Compound	Space group	Case	Functional	Remark	Result
PZT 50/50 (Pb2ZrTiO6)	R3m, No. 160	Mn substituting for Ti (MnTi)	r2SCAN meta-GGA	a lower state may be missing	unpaired-electron count n_unp at a net charge of +3 0.0
hafnon (hafnium silicate)	-	N substituting for O (NO)	r2SCAN meta-GGA	-	unpaired-electron count n_unp at a net charge of +5 0.0; unpaired-electron count n_unp at a net charge of +4 1; unpaired-electron count n_unp at a net charge of 0 1; unpaired-electron count n_unp at a net charge of -1 0.0; m_loc(N), q = +4, PAW-sphere projection 0.52 μB; m_loc(N), q = 0, PAW-sphere projection 0.55 μB